With PBEsol, we obtain for hexagonal Ta4Ru2C3N3 in #189 ((10-10)-plane biaxial strain: +3%) a c of 5.849 Å, a theoretical density of 12.68 g/cm3, a mean nearest-neighbour distance of 2.190 Å, a shortest bond length from N to its first coordination sphere of 2.174 Å, a d_max from N to its first coordination shell of 2.458 Å and a relative change in the (10-10) interplanar spacing of -1.835 %.

Calculations on YGaN2 in Pmc21 with PET-OMAD-S+D3(BJ) (machine-learned potential) yield a lowest zone-centre optic mode frequency (negative when imaginary) of 78.60 cm⁻¹.